{"formula": "NiCo2Si6", "sg": "P-3m1, no. 164", "case": "neutral Co vacancy (V_Co), 36-atom cell, from the pure elements", "xc": "DFT (PBEsol)", "ΔEf [eV]": 2.8}
{"formula": "Ca3GeO", "sg": "Imma, no. 74", "case": "neutral Ca vacancy (V_Ca) (11-fold site), 30-atom cell, from the pure elements", "xc": "DFT (PBEsol)", "ΔEf [eV]": 2.1}
{"formula": "half-Heusler NbFeSb", "case": "neutral Nb-on-Sb antisite (Nb_Sb), 24-atom cell, from the pure elements", "xc": "SevenNet-l3i5 (machine-learned potential)", "ΔEf [eV]": 2.6}
{"formula": "TaWMo", "sg": "I4mm", "case": "neutral W vacancy, 27-atom cell, from the pure elements", "xc": "PET-OMAD-S (machine-learned potential)", "ΔEf [eV]": 3.7}
{"formula": "MoN", "sg": "P6_3/mmc, no. 194", "case": "neutral Mo vacancy (V_Mo) (site 2 of 2), 32-atom cell, Mo-rich", "xc": "optB88-vdW", "remark": "doubtful: it includes the strain energy of another functional's geometry", "ΔEf [eV]": -0.2}
{"formula": "Pd2Al3", "sg": "C2/m, no. 12", "case": "neutral Pd vacancy (V_Pd), under -1.5% of biaxial strain in the (11-20) plane, 30-atom cell, Al-rich", "xc": "DFT (PBEsol)", "remark": "doubtful", "ΔEf [eV]": 0.7}
{"formula": "SnSi7", "sg": "P-43m, no. 215", "case": "neutral Si-on-Sn antisite (Si_Sn), 64-atom cell, Sn-rich", "xc": "r2SCAN meta-GGA", "ΔEf [eV]": -0.7}
{"formula": "Sr3CuFe2O6", "sg": "P4/mmm, no. 123", "case": "neutral O interstitial (O_i), 48-atom cell, from the pure elements", "xc": "r2SCAN meta-GGA", "remark": "doubtful: it includes the strain energy of another functional's geometry", "ΔEf [eV]": -2.8}
{"formula": "HfTiO4", "sg": "Pmn21", "case": "neutral Ti vacancy, 24-atom cell, from the pure elements", "xc": "MACE-MPA-0 (machine-learned potential)", "ΔEf [eV]": 14.9}
{"formula": "Ge5SiN8", "sg": "I-4, no. 82", "case": "neutral Cu in an interstitial position (Cu_i), 28-atom cell, from the pure elements", "xc": "DFT (PBEsol)", "ΔEf [eV]": 5.8}
{"formula": "Hf3TiC2N2", "sg": "R3m, no. 160", "case": "neutral Hf vacancy (V_Hf) (site 3 of 3), 32-atom cell, from the pure elements", "xc": "rev-vdW-DF2", "remark": "doubtful: it includes the strain energy of another functional's geometry", "ΔEf [eV]": 5.7}
{"formula": "α-quartz BeF2", "sg": "P3_121, no. 152", "case": "neutral Be vacancy (V_Be), 27-atom cell, Be-rich", "xc": "PET-OMat-S (machine-learned potential)", "ΔEf [eV]": 11.8}
{"formula": "Cu2O", "sg": "Pn-3m, no. 224", "case": "neutral O vacancy (V_O), 24-atom cell, O-rich", "xc": "DFT-LDA", "remark": "doubtful: it includes the strain energy of another functional's geometry", "ΔEf [eV]": 3.4}
{"formula": "Cd4Mg2S5Te", "sg": "P3m1, no. 156", "case": "neutral Cd-on-Te antisite (Cd_Te), 48-atom cell, from the pure elements", "xc": "SevenNet-l3i5 (machine-learned potential)", "ΔEf [eV]": 2.6}
{"formula": "zinc blende SnGe", "case": "neutral Sn vacancy (V_Sn), 32-atom cell, Sn-rich", "xc": "PET-MAD-S 1.6 (machine-learned potential)", "ΔEf [eV]": 2.9}
{"formula": "NbCo2", "sg": "Fd-3m", "case": "neutral Nb vacancy, 24-atom cell, Co-rich", "xc": "PET-OMat-S (machine-learned potential)", "ΔEf [eV]": 1.8}
{"formula": "ZrTiO4", "sg": "Pmc2_1, no. 26", "case": "neutral O vacancy (V_O) (next to 1 Ti and 2 Zr), 24-atom cell, from the pure elements", "xc": "r2SCAN meta-GGA", "remark": "doubtful: it includes the strain energy of another functional's geometry", "ΔEf [eV]": 6.0}
{"formula": "LiAgSe", "sg": "P2_1, no. 4", "case": "neutral Ag-on-Li antisite (Ag_Li) (4-fold site), 24-atom cell, from the pure elements", "xc": "WC", "remark": "doubtful: it includes the strain energy of another functional's geometry", "ΔEf [eV]": 1.8}
{"formula": "Ga3AlO6", "sg": "R3", "case": "neutral O vacancy (site 1 of 2), 40-atom cell, from the pure elements", "xc": "SevenNet-0 (machine-learned potential)", "ΔEf [eV]": 5.1}
{"formula": "SnSi4Ge5", "sg": "Imm2, no. 44", "case": "neutral Sn-on-Ge antisite (Sn_Ge) (site 1 of 5), 30-atom cell, from the pure elements", "xc": "PET-OMAD-S (machine-learned potential)", "ΔEf [eV]": 0.3}
{"formula": "InAlSb2", "sg": "P-4m2", "case": "neutral Al interstitial, 32-atom cell, from the pure elements", "xc": "MACE-MPA-0 (machine-learned potential)", "ΔEf [eV]": 1.5}
{"formula": "SnSb2S2Te2", "case": "neutral Sb vacancy (V_Sb) (next to 3 S and 3 Te) in a sheet, under -0.5% of biaxial strain in its plane, 28-atom cell, from the pure elements", "xc": "DFT (PBEsol)", "ΔEf [eV]": 1.0}
{"formula": "Li5Sn2", "sg": "R-3m, no. 166", "case": "neutral Sn vacancy (V_Sn), 28-atom cell, Sn-rich", "xc": "PBE+D3(BJ)", "remark": "doubtful: it includes the strain energy of another functional's geometry", "ΔEf [eV]": 2.1}
{"formula": "HfCoNiSi2", "sg": "I-4m2, no. 119", "case": "neutral Hf vacancy (V_Hf), 25-atom cell, from the pure elements", "xc": "DFT (PBE)", "ΔEf [eV]": 3.6}
{"formula": "SnGe3Si2N8", "sg": "C2, no. 5", "case": "neutral Ge-on-Si antisite (Ge_Si), 28-atom cell, from the pure elements", "xc": "DFT (PBEsol)", "ΔEf [eV]": 2.5}
{"formula": "MgCd4STe4", "sg": "Cm, no. 8", "case": "neutral Te vacancy (V_Te) (site 2 of 4), 30-atom cell, from the pure elements", "xc": "PBE+D3(BJ)", "remark": "doubtful: it includes the strain energy of another functional's geometry", "ΔEf [eV]": 2.8}
{"formula": "In3P2Sb", "sg": "I-4m2, no. 119", "case": "neutral Sb-on-P antisite (Sb_P), 30-atom cell, from the pure elements", "xc": "PBE+D3", "remark": "doubtful: it includes the strain energy of another functional's geometry", "ΔEf [eV]": 0.5}
{"formula": "TiNiSi4", "sg": "R-3m", "case": "neutral Si vacancy (10-fold site), 24-atom cell, from the pure elements", "xc": "DFT (PBEsol)", "ΔEf [eV]": 1.5}
{"formula": "LiYAgP2", "sg": "P2/m, no. 10", "case": "neutral Y-on-Li antisite (Y_Li), 30-atom cell, from the pure elements", "xc": "MACE-MPA-0 (machine-learned potential)", "ΔEf [eV]": 0.5}
{"formula": "Y10Ge3Si3", "sg": "P-62m", "case": "neutral Y vacancy (next to 3 Ge), 32-atom cell, from the pure elements", "xc": "PET-MAD-S 1.6 (machine-learned potential)", "ΔEf [eV]": 2.7}
{"formula": "LiIn", "sg": "Pm-3m", "case": "neutral Li-on-In antisite, 32-atom cell, In-rich", "xc": "DFT (PBE)", "ΔEf [eV]": 0.7}
{"formula": "HfZrS2Te2", "sg": "P3m1, no. 156", "case": "neutral Hf vacancy (V_Hf), 24-atom cell, from the pure elements", "xc": "optB88-vdW", "remark": "doubtful: it includes the strain energy of another functional's geometry", "ΔEf [eV]": 4.7}